At the DFT-PBE level, Nb3Ga2 [P4/mbm] shows a formation enthalpy of -0.36 eV atom⁻¹.
According to PET-OMat-S (machine-learned potential), ZrSiC<sub>2</sub> [P3m1] has a formation enthalpy of -0.05 eV atom⁻¹.
According to DFT-PBE, Co₄NdP₁₂ [Im3̄] has a formation enthalpy of -0.56 eV atom⁻¹.
At the r²SCAN+rVV10 level, W<sub>3</sub>VS<sub>4</sub>Se<sub>4</sub> [P-6m2] (remark: doubtful: it includes the strain energy of another functional's geometry) shows a formation enthalpy of -0.80 eV atom⁻¹.
According to SevenNet-l3i5 (machine-learned potential), Pt<sub>3</sub>NiGeSi<sub>3</sub> [Pm] has a formation enthalpy of -0.59 eV atom⁻¹.
According to DFT-PBE, NaLiNb<sub>2</sub>S<sub>6</sub> (sodium lithium niobium sulfide) [R3] has a formation enthalpy of -0.90 eV atom⁻¹.
According to DFT (r2SCAN), BaSrHfTiO6 [Pmmm] (remark: doubtful: it includes the strain energy of another functional's geometry) has a formation enthalpy of -3.56 eV atom⁻¹.
At the DFT-PBE level, Sn<sub>2</sub>HfTiO<sub>6</sub> (tin hafnium titanium oxide) [Amm2] (remark: doubtful: it includes the strain energy of another functional's geometry) shows a formation enthalpy of -2.34 eV atom⁻¹.
According to DFT-PBE, HfZr<sub>3</sub>O<sub>8</sub> (hafnium zirconium oxide) [Pmm2] (remark: doubtful: it includes the strain energy of another functional's geometry) has a formation enthalpy of -3.41 eV atom⁻¹.
At the DFT-PBE level, V<sub>4</sub>Co<sub>7</sub>Ge<sub>6</sub> (vanadium cobalt germanide) [Im-3m] shows a formation enthalpy of -0.21 eV atom⁻¹.
According to rev-vdW-DF2, InB4As5 [R3m] has a formation enthalpy of 0.09 eV atom⁻¹.
According to SevenNet-0 (machine-learned potential), intermetallic FePtCoNi [Pmmm] has a formation enthalpy of -0.06 eV atom⁻¹.